Computed values

Crystal, Case, Theory, Remark, Result
layer of atomic oxygen adsorbed on silicon-terminated C49-TiSi2(021) (cell axes ordered a < c < b), lateral cell area: 1.36 nm², optB88-vdW//rev-vdW-DF2, not checked against measurements; lies above a mixture of thinner and denser layers in rev-vdW-DF2, "mean formation energy per adsorbate (5.9 per nm², against O2(g)) -3.77 eV; mean formation energy per adsorbate (7.4 per nm², against O2(g)) -3.72 eV"
surface-bound NH on the Si-terminated (112) plane of tetragonal-phase MoSi2, lateral cell area: 1.24 nm², RPBE//rev-vdW-DF2, not checked against measurements; the surface itself rearranges, "mean formation energy per adsorbate (7.3 per nm², against NH3(g) and H2(g)) -0.07 eV; mean formation energy per adsorbate (9.7 per nm², against NH3(g) and H2(g)) 0.01 eV; mean formation energy per adsorbate (12.1 per nm², against NH3(g) and H2(g)) 0.11 eV; mean formation energy per adsorbate (16.9 per nm², against NH3(g) and H2(g)) 0.47 eV"